{"formula": "SRO (SrRuO3)", "sg": "P4/mbm", "xc": "LDA", "remark": "doubtful: it includes the strain energy of another functional's geometry", "ΔH_f [eV per atom]": -2.19}